orthorhombic tridymite (SiO2) (space group C2221), (001) plane strained biaxially by +2%
functional: DFT-PBE
average electron effective mass: 0.55 mₑ
lab value: SiO2 (amorphous): electron mass = 0.5 m_e (film, tunnelling effective mass, thermally grown thin oxide, Fowler-Nordheim tunnelling)